DFT results

compound, space group, system, theory, remark, result, measured
MgLa2Cu3Al4, P-4m2, -, LDA, -, "near-Fermi-level density of states (DOS, window half-width ≈ 0.2 eV) 0.726 states/eV per atom", -
HgSnS, Cmcm, -, MS-B86bl, -, "near-Fermi-level density of states (DOS, window half-width ≈ 0.2 eV) 0.081 states/eV per atom", -
Ni5Mn3, I4/mmm, -, LDA, -, "near-Fermi-level density of states (DOS, window half-width ≈ 0.2 eV) 1.073 states/eV per atom; electron spin polarization in an energy window around EF 16.45 %; maximum local spin moment 3.273 Bohr magnetons", -
Co3Cu3Sn2, Pmmm, -, WC, -, "near-Fermi-level density of states (DOS, window half-width ≈ 0.2 eV) 1.031 states/eV per atom; electron spin polarization in an energy window around EF -45.72 %; maximum local spin moment 0.917 Bohr magnetons", -
FeNi3, I4/mmm, lattice parameters set to FePd3 values, PBEsol, -, "near-Fermi-level density of states (DOS, window half-width ≈ 0.2 eV) 1.282 states/eV per atom; ⟨vF⟩ 2.086 10⁵ m/s; electron spin polarization in an energy window around EF -71.10 %; maximum local spin moment 3.087 Bohr magnetons; magnetocrystalline anisotropy K per atom (K > 0 for an easy axis) -0.078 meV atom⁻¹; uniaxial magnetocrystalline anisotropy constant Ku (positive for easy axis) -0.894 MJ/m³", "unstrained FeNi3 (Pm-3m): ordered moment = 3 μB (for Fe, ordered alloy, approximate value, neutron scattering); unstrained FeNi3 (Pm-3m): magnetic anisotropy constant = -0.0025 MJ/m³ (K1, atomically ordered)"
V2Pt6B, Fm-3m, -, PBEsol, -, "near-Fermi-level density of states (DOS, window half-width ≈ 0.2 eV) 0.949 states/eV per atom; electron spin polarization in an energy window around EF 96.11 %; maximum local spin moment 2.105 Bohr magnetons", -
BaMg5Ni2, Immm, -, PBEsol, -, "near-Fermi-level density of states (DOS, window half-width ≈ 0.2 eV) 0.605 states/eV per atom", -
W2RuCo3, R-3m, lattice parameters set to Nb2RuCo3 values, WC, -, "near-Fermi-level density of states (DOS, window half-width ≈ 0.2 eV) 1.540 states/eV per atom; electron spin polarization in an energy window around EF -19.28 %; maximum local spin moment 0.780 Bohr magnetons", -
NbSi, Cmmm, -, optB88-vdW, -, "near-Fermi-level density of states (DOS, window half-width ≈ 0.2 eV) 0.551 states/eV per atom; ⟨vF⟩ 6.849 10⁵ m/s", -
PtAgNi2Al4, Amm2, -, PBEsol, -, "near-Fermi-level density of states (DOS, window half-width ≈ 0.2 eV) 0.317 states/eV per atom", -
LiPd2Zn, Fm-3m, -, PBEsol, -, "near-Fermi-level density of states (DOS, window half-width ≈ 0.2 eV) 0.174 states/eV per atom; ⟨vF⟩ 10.28 10⁵ m/s", -
1T-PtSe2, P-3m1, +1.8% shear strain between [1-100] and [11-20], r2SCAN+rVV10, -, "near-Fermi-level density of states (DOS, window half-width ≈ 0.2 eV) 0.131 states/eV per atom; E_strain 1.309 meV atom⁻¹; shear stress component 1.089 GPa", -
CuPt-ordered In2AsSb, R3m, at 6 GPa, LDA, -, "near-Fermi-level density of states (DOS, window half-width ≈ 0.2 eV) 0.032 states/eV per atom", -
Ba2PtCu, R3m, -, MS1, -, "near-Fermi-level density of states (DOS, window half-width ≈ 0.2 eV) 0.842 states/eV per atom; ⟨vF⟩ 3.338 10⁵ m/s", -
HfCoGa2, Cmcm, -, r2SCAN, -, "near-Fermi-level density of states (DOS, window half-width ≈ 0.2 eV) 0.417 states/eV per atom", -
NbS, P-6m2, "uniaxial strain ∥ [1-100]: +1.5%, transverse dimensions constant", LDA (VWN), -, "near-Fermi-level density of states (DOS, window half-width ≈ 0.2 eV) 0.641 states/eV per atom; ⟨vF⟩ 5.490 10⁵ m/s", -
HfTiGe, P4/nmm, biaxially strained by +2% in the (110) plane, r2SCAN, -, "near-Fermi-level density of states (DOS, window half-width ≈ 0.2 eV) 0.760 states/eV per atom; E_strain 12.90 meV atom⁻¹; mean biaxial stress (tension positive) 5.846 GPa", -
Pt2Si3, P-3m1, -, HSE06, -, "near-Fermi-level density of states (DOS, window half-width ≈ 0.2 eV) 0.356 states/eV per atom", -
SrYFe2O5, P4/mmm, -, r2SCAN+rVV10, -, "near-Fermi-level density of states (DOS, window half-width ≈ 0.2 eV) 0.238 states/eV per atom; electron spin polarization in an energy window around EF -61.91 %; maximum local spin moment 3.625 Bohr magnetons", -
Y2Pd3ZnSi4, P-4m2, biaxially strained by +1% in the (001) plane, OFR2, -, "near-Fermi-level density of states (DOS, window half-width ≈ 0.2 eV) 0.293 states/eV per atom; E_strain 0.892 meV atom⁻¹; mean biaxial stress (tension positive) 0.956 GPa", -
Pt4CoAl5, P4/mmm, -, mBEEF, -, "near-Fermi-level density of states (DOS, window half-width ≈ 0.2 eV) 0.385 states/eV per atom; electron spin polarization in an energy window around EF -4.72 %; maximum local spin moment 0.998 Bohr magnetons", -
W2B, I4/mcm, -2.25% uniaxial strain along [001], MS-PBEl, -, "near-Fermi-level density of states (DOS, window half-width ≈ 0.2 eV) 0.580 states/eV per atom", -
FeCoPI, -, sheet, r2SCAN, doubtful, "near-Fermi-level density of states (DOS, window half-width ≈ 0.2 eV) 0.564 states/eV per atom", -
L12 Pt3Al, -, biaxially strained by -1% in the (111) plane, LAK, -, "near-Fermi-level density of states (DOS, window half-width ≈ 0.2 eV) 0.665 states/eV per atom; ⟨vF⟩ 3.933 10⁵ m/s; E_strain 3.692 meV atom⁻¹; mean biaxial stress (tension positive) -4.011 GPa", -
Ta6FeSb2, P-62m, -, PBEsol, -, "near-Fermi-level density of states (DOS, window half-width ≈ 0.2 eV) 0.599 states/eV per atom; G_Hill 72.95 GPa; modulus of elasticity (Hill average) 194.8 GPa; single-crystal elastic constant C11 307.6 GPa; single-crystal elastic constant C12 164.7 GPa; single-crystal elastic constant C13 142.3 GPa", -
Sr2IrGe, R3m, -, r2SCAN, -, "near-Fermi-level density of states (DOS, window half-width ≈ 0.2 eV) 0.808 states/eV per atom; G_Hill 9.98 GPa; modulus of elasticity (Hill average) 26.83 GPa; single-crystal elastic constant C11 78.44 GPa; single-crystal elastic constant C12 39.52 GPa; single-crystal elastic constant C13 6.58 GPa", -
Ag3In, I4/mmm, -1.6% uniaxial deformation along [001], MS2, -, "near-Fermi-level density of states (DOS, window half-width ≈ 0.2 eV) 0.278 states/eV per atom; ⟨vF⟩ 13.34 10⁵ m/s", -
MnNi2Li, Fm-3m, lattice parameters set to MnPd2Li values, r2SCAN, -, "near-Fermi-level density of states (DOS, window half-width ≈ 0.2 eV) 0.507 states/eV per atom; ⟨vF⟩ 5.214 10⁵ m/s; electron spin polarization in an energy window around EF -38.48 %; maximum local spin moment 3.826 Bohr magnetons", -
Li2CaAg2As2, R-3m, -0.75% uniaxial deformation along [0001], LAK, -, "near-Fermi-level density of states (DOS, window half-width ≈ 0.2 eV) 0.044 states/eV per atom", -
Zr3GeP, Cmcm, -, LDA, -, "near-Fermi-level density of states (DOS, window half-width ≈ 0.2 eV) 0.654 states/eV per atom", -
Mo2Cr2C3, C2/m, "uniaxial strain ∥ [010]: +1.5%, transverse dimensions constant", OFR2, -, "near-Fermi-level density of states (DOS, window half-width ≈ 0.2 eV) 0.716 states/eV per atom", -
Zr2TiCN2, P3m1, -, BLYP, -, "near-Fermi-level density of states (DOS, window half-width ≈ 0.2 eV) 0.338 states/eV per atom", -